A surface Hf atom (bonded to 3 O and 4 F, and to Cl of the adsorbate; 2.7 Å below the adsorbate-free surface's top heavy atom) beside intact adsorbed HCl on amorphous HfO2 with a surface fluorine density of 6.7 nm⁻² (areal coverage of 0.84 per square nanometer) was studied in PBEsol ΔSCF on r²SCAN+rVV10 geometries (remark: its lab check passed, but had no case like this; one small patch, and a learned potential made the glass; the surface is metastable, as it has a lower form; its calibration, in a metal, may not carry over; at best metastable, as a reacted form is lower; less sure for a transition metal in a compound), where its core-level Hf 4f7/2 binding energy (from the vacuum level of the adsorbate-free surface, calibrated to one measured line) equals 22.42 eV.